Calculations on NbO2 (P2_1/c, no. 14) with derived from perturbation theory for the dielectric response (r2SCAN) yield a largest principal component of the Born dynamical charge on niobium of 8.27 e and a maximum principal refractive index n_max of 3.45.